Relaxed structures from a DFT study of interstitial Ni at the perfect screw dislocation in GaAs (F-43m)

They can include metastable forms and reference structures, such as a clean host or a free molecule. Learned potentials proposed many of the starting structures, and made any amorphous part.

The defect in the dipole's cell (As288Ga288Ni, charge +1, net moment 1 μB), relaxed in r2SCAN:
577
Lattice="21.2493 -19.6576 2.0034 20.655 19.6576 -2.0062 0 0 16.0337" pbc="T T T"
Ga 30.109 10.23 -0.974
As 27.778 9.46 -0.757
Ga 13.84 6.892 -0.676
As 13.845 9.345 -0.743
As 25.468 6.178 -0.566
Ga 16.158 10.18 -0.595
Ga 23.125 10.26 -0.569
As 16.157 12.635 -0.556
Ga 25.432 13.556 -0.593
As 18.51 6.125 -0.507
Ga 20.819 6.966 -0.49
As 20.812 9.421 -0.53
As 23.117 12.716 -0.506
Ga 18.466 13.476 -0.47
Ga 18.537 3.673 -0.364
As 18.444 15.93 -0.32
Ga 20.743 16.784 -0.293
Ga 40.735 0.403 0.028
As 20.667 19.233 -0.029
Ga 5.793 0.484 0.112
Ga 29.905 0.513 0.159
Ga 14.119 -2.954 0.381
Ga 27.884 -2.809 0.372
As 5.691 2.925 0.386
Ga 35.989 3.608 0.429
As 33.679 2.731 0.6
Ga 8.005 3.7 0.62
As 11.852 -3.883 0.692
As 8.011 6.168 0.733
As 30.408 -6.915 0.832
Ga 11.811 -6.299 0.772
Ga 31.292 6.949 0.902
As 10.337 9.414 0.982
As 31.292 9.407 0.98
As 9.46 -6.972 1.118
Ga 10.329 6.948 1.063
Ga 32.722 -6.13 1.205
As 28.945 6.243 1.214
Ga 12.669 10.18 1.211
As 32.695 -3.648 1.321
As 12.726 2.787 1.329
Ga 28.945 3.821 1.291
Ga 26.618 10.276 1.29
As 15.017 6.093 1.373
Ga 24.301 6.998 1.444
As 17.326 9.38 1.426
As 24.298 9.452 1.418
As 26.618 12.737 1.363
Ga 14.985 13.453 1.435
Ga 7.042 -2.768 1.527
Ga 15.029 3.635 1.518
As 21.99 6.157 1.521
Ga 17.331 6.924 1.474
Ga 19.638 10.218 1.475
As 19.628 12.672 1.528
Ga 21.937 13.514 1.523
As 4.742 -3.642 1.586
Ga 35.033 -2.921 1.597
As 26.668 2.886 1.568
As 10.711 -0.568 1.659
As 19.708 2.851 1.676
Ga 22.006 3.703 1.661
As 21.902 15.966 1.683
Ni 28.815 -1.037 1.766
As 34.886 -0.477 1.916
Ga 12.943 0.371 1.916
Ga 26.618 0.422 1.884
As 17.5 -0.453 2.021
As 24.349 -0.404 1.977
Ga 2.289 0.439 2.005
Ga 19.79 0.405 1.965
Ga 37.218 0.375 2.011
As 6.959 -0.332 2.096
As 20.013 -16.805 2.293
Ga 22.317 -15.95 2.309
As 22.187 -3.695 2.291
Ga 17.565 -2.904 2.273
Ga 24.485 -2.843 2.335
As 22.291 -13.494 2.445
As 19.918 -6.99 2.442
Ga 22.226 -6.149 2.447
As 15.266 -3.752 2.402
As 37.174 2.816 2.388
Ga 4.538 3.734 2.407
Ga 17.628 -12.745 2.491
Ga 24.603 -12.653 2.518
As 17.619 -10.287 2.543
As 24.602 -10.19 2.547
Ga 19.932 -9.447 2.492
Ga 15.278 -6.207 2.538
As 15.311 -13.586 2.59
As 26.92 -6.869 2.6
Ga 10.61 -2.915 2.611
Ga 26.918 -9.339 2.678
Ga 29.243 -6.004 2.748
As 29.303 -3.446 2.651
As 9.176 3.016 2.721
Ga 32.502 3.634 2.735
Ga 12.967 -9.48 2.758
As 12.968 -7.03 2.772
As 32.481 6.098 2.833
Ga 30.056 0.596 3.005
Ga 30.114 10.244 3.037
Ga 9.076 0.61 3.066
As 11.522 6.114 3.133
As 33.923 -7.026 3.204
Ga 8.29 -6.102 3.187
As 30.148 2.994 3.232
Ga 11.523 3.645 3.228
Ga 13.841 6.921 3.334
Ga 27.783 7.004 3.271
As 13.833 9.382 3.267
As 27.785 9.459 3.267
As 8.314 -3.631 3.361
Ga 31.607 -2.891 3.421
As 25.47 6.179 3.438
Ga 16.153 10.192 3.413
Ga 23.122 10.252 3.439
Ga 25.428 13.547 3.407
As 18.502 6.114 3.501
Ga 20.813 6.959 3.515
As 20.808 9.413 3.477
As 16.147 12.647 3.452
As 23.115 12.707 3.499
Ga 18.459 13.485 3.54
As 36.227 -3.75 3.579
Ga 3.547 -2.834 3.649
As 16.215 2.811 3.582
Ga 18.524 3.659 3.645
Ga 25.482 3.723 3.552
Ga 38.528 -2.903 3.701
As 23.181 2.887 3.681
As 18.431 15.94 3.692
Ga 20.732 16.791 3.721
As 27.907 -0.373 3.94
As 38.46 -0.452 3.95
As 3.39 -0.395 3.992
As 20.956 -0.426 3.991
Ga 16.26 0.373 3.964
Ga 23.23 0.44 3.956
Ga 40.754 0.403 4.003
As 20.641 19.24 3.996
As 13.933 -0.481 4.067
Ga 5.656 0.44 4.075
Ga 33.92 0.381 4.078
As 23.486 -16.769 4.288
Ga 18.832 -15.998 4.328
As 18.73 -3.728 4.293
Ga 21.026 -2.875 4.264
Ga 18.757 -6.183 4.44
As 25.689 -3.651 4.396
Ga 14.074 -2.927 4.388
As 31.699 -0.56 4.389
As 5.712 2.91 4.395
As 18.804 -13.542 4.474
As 25.766 -13.468 4.528
Ga 21.116 -12.699 4.457
As 21.105 -10.242 4.498
Ga 23.419 -9.404 4.535
As 16.45 -7.023 4.528
As 23.407 -6.947 4.475
Ga 35.999 3.641 4.457
Ga 14.151 -12.764 4.641
Ga 16.457 -9.477 4.564
Ga 25.719 -6.108 4.57
Ga 27.994 -2.806 4.56
As 33.695 2.794 4.646
Ga 28.078 -12.646 4.698
As 14.146 -10.312 4.711
As 28.079 -10.188 4.704
As 11.742 -3.664 4.678
Ga 7.998 3.837 4.679
As 30.407 -6.924 4.831
Ga 11.759 -6.149 4.772
As 7.988 6.261 4.755
Ga 30.4 -9.394 4.923
Ga 31.288 6.934 4.903
As 10.336 9.428 4.985
As 31.289 9.395 4.982
As 9.451 -6.95 5.135
Ga 10.332 6.966 5.064
Ga 32.768 -6.293 5.205
As 28.968 6.147 5.228
As 32.84 -3.88 5.317
Ga 28.972 3.679 5.345
Ga 12.667 10.183 5.254
Ga 26.605 10.285 5.295
As 12.718 2.737 5.366
As 15.011 6.075 5.376
Ga 24.296 6.988 5.45
As 17.323 9.376 5.429
As 24.294 9.444 5.425
As 26.601 12.737 5.373
Ga 7.061 -2.811 5.501
Ga 15.024 3.611 5.533
As 21.984 6.156 5.527
Ga 17.325 6.918 5.48
Ga 19.637 10.218 5.48
As 19.631 12.674 5.531
Ga 14.986 13.446 5.457
Ga 21.943 13.519 5.527
As 4.748 -3.658 5.585
Ga 35.101 -2.949 5.612
As 26.648 2.921 5.571
Ga 9.039 0.558 5.672
As 19.706 2.851 5.68
Ga 22.006 3.705 5.662
As 21.914 15.974 5.684
As 35.159 -0.5 5.95
Ga 19.773 0.403 5.939
Ga 26.684 0.496 5.921
As 17.493 -0.461 5.966
As 6.833 -0.389 6.025
As 24.408 -0.394 5.981
Ga 37.399 0.382 6.025
Ga 12.846 0.33 6.13
Ga 2.281 0.438 6.051
As 20.012 -16.807 6.296
Ga 22.314 -15.96 6.311
As 22.2 -3.686 6.303
Ga 17.554 -2.909 6.268
Ga 24.502 -2.839 6.345
As 15.257 -3.761 6.383
As 37.206 2.815 6.391
Ga 4.533 3.729 6.39
As 22.29 -13.504 6.451
Ga 17.637 -12.731 6.503
Ga 24.6 -12.664 6.528
Ga 19.938 -9.439 6.503
As 19.925 -6.983 6.455
Ga 15.274 -6.215 6.533
Ga 22.235 -6.143 6.457
As 15.323 -13.563 6.612
As 17.625 -10.275 6.556
As 24.59 -10.209 6.555
As 26.901 -6.931 6.61
As 29.243 -3.676 6.647
Ga 12.962 -9.485 6.731
Ga 26.907 -9.389 6.684
As 12.958 -7.03 6.719
As 9.17 2.872 6.653
Ga 29.226 -6.131 6.795
Ga 10.607 -3.015 6.824
Ga 32.448 3.644 6.783
As 32.466 6.107 6.85
As 31.681 -0.602 6.957
Ga 30.109 10.23 7.042
As 10.693 -0.59 7.082
As 11.506 6.108 7.134
Ga 8.268 -6.11 7.207
Ga 31.584 -3.028 7.197
Ga 11.477 3.645 7.202
Ga 27.778 7.011 7.241
As 33.918 -7.024 7.273
As 30.136 2.868 7.332
Ga 13.838 6.89 7.34
As 13.844 9.343 7.273
As 27.779 9.458 7.255
As 8.271 -3.652 7.401
As 25.468 6.178 7.442
Ga 16.157 10.178 7.422
Ga 23.124 10.261 7.443
Ga 25.432 13.556 7.423
As 18.508 6.126 7.508
Ga 20.817 6.967 7.524
As 20.811 9.421 7.485
As 16.156 12.633 7.462
As 23.116 12.717 7.508
Ga 18.465 13.475 7.548
As 36.231 -3.76 7.622
As 16.237 2.818 7.596
Ga 25.477 3.725 7.593
Ga 38.527 -2.907 7.73
Ga 3.563 -2.827 7.651
As 23.173 2.887 7.684
Ga 18.534 3.674 7.65
As 18.445 15.928 7.702
Ga 20.744 16.783 7.727
Ga 33.831 0.33 7.879
Ga 23.207 0.439 7.942
As 38.465 -0.46 8.025
As 3.488 -0.383 8.005
As 20.919 -0.421 7.985
As 27.798 -0.402 7.955
Ga 16.421 0.383 7.965
Ga 40.744 0.403 8.045
As 20.668 19.232 7.992
As 14.182 -0.503 8.053
Ga 5.791 0.482 8.129
As 23.477 -16.768 8.301
Ga 18.848 -15.986 8.339
As 18.715 -3.722 8.297
Ga 21.014 -2.87 8.265
Ga 30.002 0.559 8.312
Ga 18.748 -6.177 8.447
As 25.694 -3.66 8.406
Ga 14.116 -2.954 8.397
As 5.69 2.922 8.403
Ga 35.992 3.612 8.449
As 18.814 -13.535 8.481
As 25.766 -13.473 8.541
Ga 21.123 -12.696 8.464
As 21.109 -10.242 8.506
Ga 23.421 -9.405 8.545
As 16.437 -7.015 8.537
As 23.408 -6.949 8.484
Ga 28.009 -2.825 8.52
Ga 16.448 -9.472 8.574
Ga 25.722 -6.117 8.574
As 33.684 2.737 8.622
Ga 8.004 3.696 8.637
Ga 14.138 -12.745 8.654
Ga 28.072 -12.633 8.744
As 14.127 -10.284 8.72
As 28.077 -10.183 8.732
As 11.85 -3.883 8.708
Ga 11.81 -6.299 8.788
As 8.01 6.162 8.751
As 30.41 -6.957 8.864
Ga 31.293 6.957 8.919
Ga 30.411 -9.419 8.952
As 10.337 9.398 9.003
As 31.294 9.413 8.997
As 9.46 -6.972 9.134
Ga 10.33 6.938 9.081
Ga 32.72 -6.161 9.225
As 28.945 6.254 9.228
Ga 12.668 10.169 9.232
As 32.712 -3.679 9.333
As 12.724 2.789 9.346
Ga 28.955 3.835 9.302
Ga 26.619 10.275 9.304
As 15.016 6.092 9.39
As 17.325 9.379 9.443
As 24.297 9.457 9.43
As 26.619 12.737 9.378
Ga 7.041 -2.768 9.544
Ga 15.027 3.635 9.535
As 21.989 6.158 9.534
Ga 17.33 6.923 9.491
Ga 24.298 7.005 9.451
Ga 19.637 10.217 9.492
As 19.628 12.671 9.546
Ga 14.985 13.447 9.453
Ga 21.937 13.512 9.54
As 4.741 -3.642 9.603
Ga 35.043 -2.931 9.614
As 26.665 2.909 9.581
As 10.711 -0.568 9.675
As 19.704 2.853 9.69
Ga 22.004 3.705 9.672
As 21.903 15.965 9.702
As 34.913 -0.486 9.932
Ga 12.943 0.372 9.932
Ga 26.599 0.442 9.886
As 17.492 -0.453 10.035
As 24.334 -0.396 9.987
Ga 2.289 0.438 10.024
Ga 19.778 0.407 9.978
Ga 37.235 0.375 10.028
As 6.959 -0.333 10.113
As 20.014 -16.805 10.311
Ga 22.316 -15.952 10.326
As 22.188 -3.693 10.301
Ga 17.56 -2.904 10.287
Ga 24.486 -2.838 10.337
As 15.262 -3.752 10.418
As 37.177 2.815 10.405
Ga 4.537 3.73 10.425
As 22.287 -13.499 10.462
Ga 17.631 -12.743 10.508
Ga 24.598 -12.663 10.535
Ga 19.933 -9.445 10.509
As 19.919 -6.989 10.458
Ga 22.227 -6.147 10.461
As 15.315 -13.583 10.607
As 17.62 -10.285 10.559
As 24.593 -10.204 10.564
As 26.909 -6.907 10.622
Ga 15.277 -6.205 10.555
As 29.269 -3.631 10.643
Ga 10.61 -2.915 10.628
Ga 26.905 -9.364 10.696
As 9.176 3.015 10.739
Ga 12.968 -9.476 10.775
As 12.968 -7.027 10.789
Ga 29.24 -6.103 10.803
Ga 32.487 3.641 10.755
As 32.482 6.104 10.849
Ga 30.042 0.611 10.902
Ga 9.076 0.609 11.084
Ga 30.115 10.248 11.054
As 33.923 -7.037 11.226
Ga 8.29 -6.102 11.203
Ga 11.523 3.644 11.248
As 11.522 6.113 11.156
As 30.136 3.011 11.259
Ga 27.785 7.011 11.286
As 13.833 9.379 11.288
As 27.787 9.464 11.284
As 8.315 -3.631 11.378
Ga 31.573 -2.926 11.386
As 25.464 6.207 11.45
Ga 13.841 6.918 11.354
Ga 16.154 10.19 11.431
Ga 25.429 13.545 11.424
Ga 25.471 3.762 11.546
As 18.503 6.113 11.517
Ga 20.814 6.958 11.532
As 20.809 9.412 11.493
Ga 23.123 10.25 11.455
As 16.148 12.646 11.471
As 23.116 12.706 11.516
As 36.222 -3.757 11.602
As 16.215 2.812 11.599
Ga 18.459 13.483 11.558
Ga 38.524 -2.907 11.723
Ga 3.548 -2.835 11.667
As 23.178 2.896 11.692
Ga 18.524 3.659 11.662
As 18.429 15.938 11.711
Ga 20.731 16.79 11.739
As 27.918 -0.349 11.849
As 38.461 -0.455 11.974
As 3.39 -0.396 12.011
As 20.941 -0.423 12.002
Ga 16.259 0.374 11.983
Ga 23.209 0.448 11.959
Ga 40.754 0.402 12.024
As 20.641 19.239 12.016
As 13.933 -0.48 12.084
Ga 5.656 0.44 12.094
Ga 33.914 0.366 12.071
As 23.485 -16.772 12.306
Ga 18.833 -15.998 12.347
As 18.724 -3.728 12.305
Ga 21.018 -2.873 12.27
As 31.679 -0.577 12.297
As 25.684 -3.641 12.401
Ga 14.075 -2.925 12.405
As 5.712 2.909 12.413
As 18.804 -13.542 12.491
As 25.763 -13.474 12.546
Ga 21.116 -12.698 12.475
As 21.105 -10.241 12.515
As 16.449 -7.022 12.544
As 23.406 -6.943 12.489
Ga 18.756 -6.182 12.455
Ga 27.987 -2.782 12.475
Ga 35.992 3.633 12.473
Ga 16.458 -9.476 12.58
Ga 23.418 -9.402 12.551
Ga 25.72 -6.103 12.578
Ga 14.151 -12.761 12.657
Ga 28.076 -12.655 12.716
As 14.147 -10.31 12.728
As 28.076 -10.202 12.722
As 11.743 -3.662 12.695
As 33.686 2.78 12.655
Ga 7.999 3.836 12.698
Ga 11.759 -6.147 12.789
As 7.989 6.26 12.775
As 30.412 -6.97 12.867
Ga 31.288 6.94 12.918
Ga 30.401 -9.425 12.954
As 10.337 9.426 13.016
As 31.29 9.399 13
Ga 10.332 6.964 13.09
As 9.452 -6.947 13.152
Ga 32.764 -6.3 13.223
As 32.794 -3.886 13.321
As 28.967 6.162 13.251
Ga 12.667 10.186 13.274
Ga 26.606 10.286 13.314
As 12.719 2.737 13.385
Ga 28.967 3.698 13.354
As 15.013 6.074 13.395
As 17.325 9.376 13.447
As 24.294 9.447 13.445
As 26.602 12.737 13.392
Ga 7.062 -2.811 13.518
As 21.985 6.158 13.545
Ga 17.327 6.917 13.499
Ga 24.295 6.992 13.473
Ga 19.639 10.216 13.498
As 19.633 12.673 13.548
Ga 14.985 13.448 13.475
Ga 21.945 13.517 13.544
As 4.75 -3.659 13.602
Ga 35.069 -2.96 13.621
As 26.63 2.984 13.571
Ga 15.026 3.61 13.552
Ga 9.041 0.557 13.69
Ga 26.651 0.565 13.695
As 19.708 2.852 13.698
Ga 22.007 3.707 13.678
As 21.915 15.973 13.7
As 17.495 -0.46 13.986
As 35.135 -0.509 13.96
As 6.835 -0.39 14.043
As 24.404 -0.377 13.978
Ga 19.775 0.403 13.96
Ga 37.381 0.374 14.042
Ga 12.848 0.33 14.149
Ga 2.281 0.439 14.069
As 20.012 -16.809 14.314
Ga 22.314 -15.961 14.328
As 22.185 -3.682 14.309
Ga 17.555 -2.908 14.285
Ga 24.481 -2.827 14.332
As 15.258 -3.761 14.4
As 37.2 2.809 14.406
Ga 4.534 3.732 14.407
As 22.289 -13.505 14.468
Ga 17.634 -12.734 14.52
Ga 24.599 -12.664 14.544
Ga 19.936 -9.439 14.52
As 19.922 -6.983 14.471
Ga 22.231 -6.14 14.469
As 15.319 -13.568 14.627
As 17.623 -10.278 14.573
As 24.588 -10.209 14.571
As 26.895 -6.93 14.62
Ga 15.275 -6.215 14.55
As 29.216 -3.656 14.607
Ga 12.963 -9.483 14.748
Ga 26.905 -9.388 14.696
As 12.959 -7.029 14.736
As 9.171 2.872 14.671
Ga 29.214 -6.114 14.79
Ga 10.609 -3.015 14.842
Ga 32.443 3.628 14.793
As 31.641 -0.591 14.879
As 32.457 6.095 14.863
As 10.695 -0.59 15.1
Ga 8.269 -6.109 15.225
Ga 31.552 -3.008 15.207
Ga 11.478 3.644 15.222
As 11.508 6.108 15.156
As 33.917 -7.019 15.292
Ga 27.776 7.014 15.265
As 8.272 -3.652 15.419
As 30.114 2.859 15.358
As 36.215 -3.757 15.634
As 16.24 2.817 15.615
Ga 25.473 3.725 15.617
Ga 38.516 -2.907 15.744
Ga 3.564 -2.827 15.667
As 23.171 2.889 15.705
As 27.637 -0.391 15.815
Ga 33.793 0.324 15.882
As 38.453 -0.46 16.042
As 3.49 -0.383 16.022
As 20.934 -0.419 16.004
Ga 16.424 0.382 15.985
Ga 23.226 0.443 15.956
As 14.185 -0.504 16.072
As 23.478 -16.767 16.318
As 18.717 -3.721 16.314
Ga 21.017 -2.868 16.283
Ga 18.843 -15.991 16.355
As 25.624 -3.681 16.401
As 18.811 -13.539 16.498
Ga 21.12 -12.699 16.481
As 21.105 -10.245 16.523
As 23.397 -6.956 16.499
Ga 18.748 -6.178 16.465
As 25.768 -13.468 16.557
Ga 16.446 -9.475 16.591
Ga 23.416 -9.409 16.561
As 16.437 -7.017 16.554
Ga 25.708 -6.131 16.583
Ga 14.132 -12.753 16.669
As 14.124 -10.289 16.737
As 28.078 -10.172 16.747
Ga 28.073 -12.626 16.761
Ga 30.406 -9.392 16.971
